r2SCAN run on cubic ordered AlTe0.25S0.75 (Pm-3m, no. 221) (remark: doubtful: the cell and its end members may not have kept one structure) finished: mixing energy relative to AlTe and AlS in the Fm-3m structure = 91.81 meV/atom